Calculated properties

Task: estimate the r2SCAN+rVV10 with HSE06 band edges result for tungsten(110) in contact with yttrium orthosilicate (−111).
Answer: φBn 2.22 eV